Calculations on Cd3MnO4 (I4/mmm) with r2SCAN+U yield an E_form of -1.47 eV per atom. With r2SCAN meta-GGA, we obtain for Sc11ZrO16 (I4/mmm) an E_form of -3.43 eV per atom.